Computed values

## ScGe2InTe5 (space group P3m1)
LDA results
near-Fermi-level density of states (DOS, window half-width ≈ 0.2 eV): 0.437 states/eV per atom